First-principles data

B1WC run on Cs2KRbAgAuP2 (P1) (remark: doubtful: it includes the strain energy of another functional's geometry) finished: excess enthalpy over a mechanical mixture of Pm Cs2KRbAu2P2 and Pm Cs2KRbAg2P2 = -0.249 meV atom⁻¹